Cd2AsP3 (C2), neutral As-on-Cd antisite, 24-atom cell, from the pure elements by MACE-MPA-0 (machine-learned potential) -> E_f 1.0 eV
Ga2Al2SiO8 (C2/m, No. 12), neutral lithium interstitial defect (Li_i), 39-atom simulation cell, with respect to the elemental phases by SCAN (remark: doubtful: it includes the strain energy of another functional's geometry) -> E_f 0.8 eV